HgCd6SeTe6 (R3m), Sb(Te) (site 4 of 6), 1 of 18 replaced
functional: DFT-LDA
remark: doubtful: it includes the strain energy of another functional's geometry
substitution energy: 1.1 eV

Pd2AgCo3Sb6 (R-3)
functional: PBEsol+DMFT
calculated band gap: 0.0 eV

ZnNi2Mo(110) slab (P4/mmm), 5.6 Å thin film
functional: HSE06 hybrid DFT
remark: doubtful
density of states within about 0.2 eV of the Fermi level: 0.655 states/eV per atom

TaMg2N3(100) slab (Cmc21), 5.1 Å thin film
functional: HSE06 hybrid DFT
mean distance to the nearest neighbour: 1.943 Å
distance between the film's outermost nuclei: 3.109 Å
shortest distance between two atoms: 1.889 Å